Within PBE, Sn substituting for Si (site 1 of 3) in W3MoSi8 (C2/m) (1 in 24) is found to have a unit-cell edge length a of 9.161 Å, a cell parameter along the b axis of 9.181 Å, a c of 4.581 Å, an average distance from the dopant site to its 10 nearest neighbors of 2.721 Å and a per-atom volume change ΔV/V_0 of 1.952 %. When TiO2 (Pbca) is measured, a = 9.19 Å (oP24, on the paper's own axes) and the density is 4.133 g/cm³ (brookite, 298 K, calculated from X-ray cell). brookite (TiO2) was studied in PBE, where its unit-cell edge length a equals 5.168 Å, its cell parameter along the b axis equals 9.260 Å, its c equals 5.505 Å, its density equals 4.027 g/cm^3, its mean distance to the closest neighbouring atom equals 1.883 Å and its shortest interatomic contact equals 1.860 Å. Bi_S (site 2 of 3) in WMoS3Se (P3m1) (x_Bi = 8.33%) was studied in PBE+D3(BJ), where its unit-cell edge length a equals 3.187 Å, its c equals 12.71 Å, its average distance from the dopant site to its 3 nearest neighbors equals 2.854 Å and its per-atom volume change ΔV/V_0 equals 3.957 %. Within PBE+D3(BJ), Cl_S in Sb2STe2 (R3m) (substituted fraction x = 1/7) is found to have a unit-cell edge length a of 4.197 Å, a c of 28.32 Å, an average distance from the dopant site to its 3 nearest neighbors of 2.979 Å and a per-atom volume change ΔV/V_0 of 1.228 %. Cu_Zn in zinc-blende ZnS (substituted fraction x = 1/16) was studied in PBEsol, where its unit-cell edge length a equals 5.346 Å, its average distance from the dopant site to its 4 nearest neighbors equals 2.266 Å and its per-atom volume change ΔV/V_0 equals -0.850 %. When ZrNi2 (Fd-3m) is measured, a = 6.902 Å (C15, X-ray diffraction). ZrNi2 (Fd-3m) was studied in PBEsol, where its unit-cell edge length a equals 6.872 Å. Within PBE, TiNbB2 (Amm2) is found to have a unit-cell edge length a of 3.100 Å, a cell parameter along the b axis of 3.292 Å, a c of 8.660 Å, a density of 6.101 g/cm^3, a mean distance to the closest neighbouring atom of 2.113 Å and a shortest interatomic contact of 1.841 Å. ordered Ge0.875Sn0.125 (P3m1) was studied in LDA, where its unit-cell edge length a equals 4.055 Å and its c equals 13.28 Å. Within PBE, Br_Te in ordered MgTe0.5Se0.5 (P-4m2) (substituted fraction x = 1/8) is found to have a unit-cell edge length a of 4.406 Å, a c of 6.270 Å, an average distance from the dopant site to its 4 nearest neighbors of 2.819 Å and a per-atom volume change ΔV/V_0 of -0.324 %. ordered Ge0.125Si0.875 (R3m) was studied in PBE, where its unit-cell edge length a equals 3.892 Å and its c equals 38.06 Å. In experiments on ZnGa2O4 (Fd-3m), a = 8.37 Å (spinel) and the density is 6.1544 g/cm³. Within PBE, spinel ZnGa2O4 is found to have a unit-cell edge length a of 8.448 Å, a density of 5.923 g/cm^3, a mean distance to the closest neighbouring atom of 2.004 Å and a mean Ga–neighbor distance (6 nearest neighbors) of 2.019 Å. ordered In0.5Ga0.5Te (Pm) was studied in PBEsol, where its unit-cell edge length a equals 7.307 Å, its cell parameter along the b axis equals 4.306 Å and its c equals 10.24 Å. A two-dimensional crystal of Sn2Ge2H was studied in PBEsol, where its unit-cell edge length a equals 4.324 Å and its thickness between the outermost atoms equals 14.64 Å. Sc2InAl2N5 (R-3m) was studied in PBEsol, where its unit-cell edge length a equals 3.077 Å and its c equals 37.74 Å. Within r2SCAN, F substituting for O (3-fold site) in ZrO2 (Pca21) (1 in 16) is found to have a unit-cell edge length a of 5.285 Å, a cell parameter along the b axis of 5.086 Å, a c of 5.131 Å, an average distance from the dopant site to its 3 nearest neighbors of 2.239 Å and a per-atom volume change ΔV/V_0 of 0.850 %. Pb_Pt (next to 8 Al, 2 Cu, 1 Ni and 3 Pt) in Pt2NiCuAl4 (C2) (substituted fraction x = 1/8) was studied in PBE, where its unit-cell edge length a equals 5.760 Å, its cell parameter along the b axis equals 12.28 Å, its c equals 3.254 Å, its average distance from the dopant site to its 14 nearest neighbors equals 2.972 Å and its per-atom volume change ΔV/V_0 equals 4.498 %.